Calculated properties

Crystal, Symmetry, Functional, Calculated band gap E_g [eV]
monoclinic K4CdZnPb2 intermetallic, C2/m, DFT-HSE06, 0.3
Bi2CdTcO6, R3, DFT-HSE06, 2.4